Computed values

r2SCAN+rVV10 gives PaCl4 [I41/a] a m*_DOS (electrons) of 12 mₑ, an effective conduction band density of states (300 K) of 1e+21 cm⁻³, a separation between the lowest conduction band and the next one of the same spin of 0.00 eV, an energy distance to the bottom of the conduction band of opposite spin of 0.63 eV, an effective hole mass for density of states calculations of 26 mₑ and a valence-band effective DOS at 300 K of 3.4e+21 cm⁻³.

r2SCAN+rVV10 gives C24H22Br6N4O2Pt [P-1, triclinic] an average Bader volume of N of 14.2 Å^3, an average Bader volume of H of 4.9 Å^3, an average Bader volume of Pt of 16.1 Å^3, an average Bader volume of C of 10.0 Å^3, an average Bader volume of O of 19.2 Å^3 and an average Bader volume of Br of 35.8 Å^3.

r2SCAN+rVV10 gives Bi2AuSr2 [C2/m, monoclinic] a ρ × λ (worst axis) of 207 ×10⁻¹⁶ Ω m².

DFT (r2SCAN) predicts that Au4La3Sr3 [Amm2, orthorhombic] has a lightness (L*) of 84, a CIE 1976 a* coordinate of -4, a CIELAB yellow-blue coordinate b* of 10 and a CIELAB chroma C* of 11.